Task: estimate the OFR2 result for Ti6InSn2 (P-62m).
Answer: electronic density of states near the Fermi level (within about 0.2 eV) 0.785 states/eV per atom

Q: What does r2SCAN give for SnFe3Ge2 (No. 191)?
A: The electronic density of states near the Fermi level (within about 0.2 eV) is 0.540 states/eV per atom, the spin polarisation of the electronic states near the Fermi level is -3.07 % and the highest spin moment of any atom is 2.408 μB.

Q: What does AM05 give for InGa2BSb4 (Pm) (+3% biaxial strain in the (001) plane, other dimensions held) (remark: doubtful: the average over energy may be far from the value at the Fermi level itself, and can even change the other way)?
A: The electronic density of states near the Fermi level (within about 0.2 eV) is 0.071 states/eV per atom.

Q: What does WC give for Hf3InB (No. 221)?
A: The electronic density of states near the Fermi level (within about 0.2 eV) is 0.501 states/eV per atom.

Task: estimate the HSE03 result for LaAuGa6 (No. 123).
Answer: electronic density of states near the Fermi level (within about 0.2 eV) 0.199 states/eV per atom

Q: What does PBEsol give for PdAl (No. 221) (on the lattice of PdCu)?
A: The electronic density of states near the Fermi level (within about 0.2 eV) is 0.299 states/eV per atom, the Fermi velocity averaged over the Fermi surface is 10.09 10⁵ m/s, the ħω_p (directional average) is 8.396 eV and the direction-averaged ρλ is 7.626 10⁻¹⁶ Ω m².

Task: estimate the LDA result for CaScSe2 (No. 123).
Answer: electronic density of states near the Fermi level (within about 0.2 eV) 0.384 states/eV per atom, Fermi velocity averaged over the Fermi surface 5.986 10⁵ m/s, Voigt–Reuss–Hill shear modulus 47.33 GPa, Young's modulus E in the Hill approximation 117.3 GPa, elastic stiffness coefficient c11 132.4 GPa and elastic stiffness coefficient c12 73.78 GPa

Task: estimate the r2SCAN result for YNiSb (P63/mmc) (remark: doubtful: the k-mesh, or the interpolation on it, may be too coarse).
Answer: electronic density of states near the Fermi level (within about 0.2 eV) 0.396 states/eV per atom